Simulation summary

r²SCAN+rVV10 predicts that layered hexagonal phase of ZnO with a calcium cation fraction of 41.7%, constrained to stay flat (0 GPa, Zn28Ca20O48 quasirandom supercell, single configuration) has an effective coordination number of Zn of 4.1, an average bond length of Zn of 2.036 Å, an effective coordination number of Ca of 4.8, an average bond length of Ca of 2.255 Å, an effective coordination number of O of 4.1 and an average bond length of O of 2.110 Å. r²SCAN+rVV10 predicts that B3-type ZnO:Ga with cation-site occupancies of 12.5% Ga and 6.25% compensating vacancies (0 GPa, Zn39Ga6O48 quasirandom supercell, single configuration) has an effective coordination number of Zn of 3.9, an average bond length of Zn of 1.960 Å, an effective coordination number of Ga of 3.9, an average bond length of Ga of 1.855 Å, an effective coordination number of O of 3.7 and an average bond length of O of 1.942 Å.